DFT results

Within HSE06-D3(BJ)//r²SCAN+rVV10, the reaction Zr(OCH3)3* + F* → Zr vacancy + ZrF(OCH3)3(g) at a top Zr atom (originally bonded to 6 F; already out on the surface, 6.4 Å from its lattice site) on fluorinated monoclinic ZrO2(-111), with 18.0 F per nm² (in a rebuilt form of the surface, 1.33 nm² cell) (remark: not checked against measurements; includes a rearrangement of the surface; the surface has many rebuilt forms, and lower ones may exist; the surface is metastable, as it has a lower form) is found to have an E_des of the etch product of 3.23 eV.